Computed values

Calculations on Zr(CH₂) adsorbed on Al-terminated D023-ZrAl₃(110) with rev-vdW-DF2 (remark: this method missed its lab check) yield an E_form (ref. Zr(s), CH₄(g), H₂(g)) of 0.88 eV.
Calculations on CF2 adsorbed on Ir(100) with optB88-vdW//rev-vdW-DF2 (remark: the same calculation in rev-vdW-DF2 missed its lab check) yield a formation energy relative to HF(g), CH₄(g) and H₂(g) of 1.50 eV.
Calculations on Pt(cyclo[C(CH₂)CHCHCHCH])(CH₃)₃ on Pt(111) with rev-vdW-DF2 (remark: this method missed its lab check; an adsorbate's ring lies on the surface, and has nearly left its metal) yield an E_form (ref. Pt(s), CH₄(g), H₂(g)) of 7.42 eV.
With r²SCAN+rVV10//rev-vdW-DF2, we obtain for Cu(CF3C(O)CC(CF3)O)(hfac) adsorbed on Al/Cu-terminated θ-CuAl2(101) (hfac: hexafluoroacetylacetonate) (remark: the same calculation in rev-vdW-DF2 missed its lab check; the surface itself rearranges) a ΔE_form, energy zero set by solid Cu and H₂O, CH₄, HF and H₂ gases of 18.89 eV.
With HSE06 (relaxed in HSE06), we obtain for molecular N₂ at an interstitial site in a-In-Zn-O (In:Zn atomic ratio 1:3) (at a site beside a void where it rests at charge 0 as an N2 molecule, with N bonded to In at 2.47 Å, and N bonded to Zn at 2.18 Å, Fermi level at the conduction band minimum, against N2 gas) (remark: a learned potential made the glass; not checked against measurements; without dispersion; one site in one model; includes a lasting rearrangement of the glass) a defect formation energy E^f[X^q] for q = 0 of 1.88 eV.
With r²SCAN+rVV10//rev-vdW-DF2, we obtain for atomic H adsorbed on Si-terminated C54-TiSi2(111) precovered with 1.7 C6H6 per nm² (1.82 nm² of surface per periodic cell) (remark: the same calculation in rev-vdW-DF2 missed its lab check on clean surfaces) a formation energy with H₂(g) as the reference state of -0.27 eV.
With HISS, we obtain for C_Si near the SiO₂/4H-SiC heterointerface, model 3 with both polar faces (4.7 Å into the amorphous SiO2 from interface 1, the Si face, (0001), of 4H-SiC against SiO2, at a site bonded to 4 O, Fermi level at the VBM of 4H-SiC, against graphite and Si) (remark: one site in one model; not checked against measurements) an E^f (q = 0) of 8.16 eV.
With optB88-vdW//rev-vdW-DF2, we obtain for CH₃O adsorbed on the (0001) surface of ruthenium precovered with 1.3 dmpd per nm² (1.59 nm² cell, dmpd: 2,4-dimethylpentadienyl) (remark: the same calculation in rev-vdW-DF2 missed its lab check on clean surfaces) a formation energy relative to CH₄(g), H₂O(g) and H₂(g) of 0.43 eV.
With DD-PBE0, we obtain for a substitutional fluorine impurity (F_O) in an amorphous oxide of In and Zn in the atomic ratio 2:1 (O position with first-shell In at 2.05, 2.11, 2.13 Å in the undefected host, E_F at the CB minimum, (1/2)F₂ and (1/2)O₂ as energy references) (remark: a learned potential made the glass; not checked against measurements; one site in one model; includes a lasting rearrangement of the glass) a defect formation energy E^f[X^q] for q = +1 of -1.05 eV.
Calculations on a Si vacancy near the interface of HfO2/SiO2 on Si0.5Ge0.5(001) strained to Si (7.4 Å into the Si0.5Ge0.5 from interface 1, the upper (001) face of Si0.5Ge0.5 against SiO2, at a site bonded to 4 Si, Fermi level at the VBM of Si0.5Ge0.5, against Si) with r2SCAN (remark: one site in one model; the defect moves or rebonds away from this site; its rebonding leaves an atom further out short of a bond; not converged with the cell's size; not checked against measurements) yield an E^f (q = +1) of 2.76 eV.
With RPBE//rev-vdW-DF2, we obtain for CH2 adsorbed on Mo(110) precovered with 2.3 acac per nm² (1.75 nm² cell, acac: acetylacetonate) (remark: the same calculation in rev-vdW-DF2 missed its lab check on clean surfaces; the layer rearranges into a lower form than its reference) a formation energy ΔE_f with respect to gaseous CH₄ and H₂ of 1.03 eV.
With HSE06, we obtain for near-interfacial nitrogen vacancy in the Al₂SiO₅/GaN(0001) system (3.5 Å into the GaN from interface 2, the N face, (000-1), of GaN against Al2SiO5, at a site bonded to 4 Ga, Fermi level at the VBM of GaN, against N2 molecules) (remark: one site in one model; not converged with the cell's size; an unsure charge correction; not checked against measurements) an E^f (q = +3) of -2.02 eV and an E^f (q = +2) of -0.61 eV.